Calculated properties

Hf₄NiSi (I422) by DFT-r2SCAN → E_form -0.51 eV atom⁻¹
Li₂PSe₄Tl (I4̄2m) by r²SCAN+rVV10 → E_form -0.73 eV atom⁻¹